compound	case	theory	remark	PE gain (t = 38.7 fs) [eV]	PE gain (t = 46.1 fs) [eV]	PE gain (t = 55.5 fs) [eV]	PE gain (t = 181.6 fs) [eV]	PE gain (t = 358.5 fs) [eV]	PE gain (t = 469.5 fs) [eV]
clean Si(100)-p(2×2) (buckled dimers) + 13.5 F/nm²	one impact of a neutral 25 eV Ar atom, incident along the normal, aimed at a point 0.1 Å from the middle of the widest gap between the top atoms, on a line that passes 1.44 Å from F 0.5 Å below the top and 0.89 Å from Si 3.5 Å below the top, slab at 0 K, depths below the host's highest atom, negative above it	r2SCAN molecular dynamics	one trajectory, not a mean	3.58	8.03	14.50	16.28	12.40	11.19